One impact of a neutral 25 eV Kr atom on Si(100)-(2×1), with one F on each dimer atom (incident along the normal, aimed at a point 0.1 Å from the highest Si atom, on a line that passes 0.59 Å from F 1.5 Å above the top and 0.10 Å from Si at the top, slab at 0 K) was studied in r2SCAN molecular dynamics (remark: one trajectory, not a mean), where its final kinetic energy of the remaining atoms after 597 fs equals 4.23 eV, its ΔE_pot(t_end = 597 fs) equals 10.15 eV and its energy extracted by the damping forces emulating the rest of the solid over the whole 597 fs run equals 9.55 eV.
Within r2SCAN molecular dynamics, one impact of a neutral 5 eV O atom on amorphous Si3N4 bearing fluorine and NH in a rearranged geometry (normal-incidence trajectory, lateral offset 1.77 Å from H (0.7 Å above top) and 1.30 Å from N (at top), T = 0 K) (remark: the total energy wasn't well conserved; one trajectory, not a mean; a learned potential made the glass) is found to have a final kinetic energy of the remaining atoms after 252 fs of 2.67 eV, a ΔE_pot(t_end = 252 fs) of 0.88 eV and an energy extracted by the damping forces emulating the rest of the solid over the whole 252 fs run of 1.69 eV.
Within r2SCAN molecular dynamics, one impact of a neutral 25 eV Ar atom on α-quartz SiO2(0001) with a geminal silanol density of 9.7 nm⁻² (perpendicular impact, aimed 1.53 Å laterally from a surface O at the very top and 1.77 Å from a H atom 0.1 Å beneath the top, 0 K slab) (remark: the total energy wasn't well conserved; one trajectory, not a mean) is found to have a final kinetic energy of the remaining atoms after 345 fs of 5.81 eV, a ΔE_pot(t_end = 345 fs) of 7.92 eV and an energy extracted by the damping forces emulating the rest of the solid over the whole 345 fs run of 9.72 eV.
One impact of a neutral 50 eV Ar atom on Si0.5Ge0.5(100)-(2×1), with one Cl on each dimer atom (incident at 75° from the normal, on a line that passes 1.85 Å from Cl 1.9 Å above the top and 1.08 Å from Cl 2.0 Å above the top, slab at 0 K) was studied in r2SCAN molecular dynamics (remark: the error in the total energy is over a tenth of the energy lost; one trajectory, not a mean), where its final kinetic energy of the remaining atoms after 596 fs equals 2.40 eV, its ΔE_pot(t_end = 596 fs) equals 2.19 eV and its energy extracted by the damping forces emulating the rest of the solid over the whole 596 fs run equals 3.08 eV.
One impact of a neutral 25 eV Xe atom on Mo(110) without adsorbates (normal incidence, impact line 0.87 Å from a top Mo atom and 0.84 Å from another Mo atom 2.1 Å below the top, slab at 0 K) was studied in r2SCAN molecular dynamics (remark: one trajectory, not a mean), where its final kinetic energy of the remaining atoms after 482 fs equals 5.27 eV, its ΔE_pot(t_end = 482 fs) equals 5.55 eV and its energy extracted by the damping forces emulating the rest of the solid over the whole 482 fs run equals 12.28 eV.
One impact of a neutral 5 eV Cl atom on free-standing single-layer hexagonal BN (incident along the normal, on a line that passes 0.71 Å from B at the top and 0.73 Å from N at the top, slab at 0 K) was studied in r2SCAN molecular dynamics (remark: an atom too slow to escape was removed all the same; one trajectory, not a mean), where its final kinetic energy of the remaining atoms after 225 fs equals 2.13 eV, its ΔE_pot(t_end = 225 fs) equals 2.35 eV and its energy extracted by the damping forces emulating the rest of the solid over the whole 225 fs run equals 0.53 eV.
One impact of a neutral 25 eV Ar atom on initially bare monoclinic HfO2(-111), after adding 5.3 HF per nm² (0 K slab, normal-incidence trajectory whose line lies 1.68 Å from H 0.8 Å under the top and 1.51 Å from O 1.7 Å under the top) was studied in r2SCAN molecular dynamics (remark: the total energy wasn't well conserved; one trajectory, not a mean), where its final kinetic energy of the remaining atoms after 297 fs equals 4.96 eV, its ΔE_pot(t_end = 297 fs) equals 6.85 eV and its energy extracted by the damping forces emulating the rest of the solid over the whole 297 fs run equals 3.23 eV.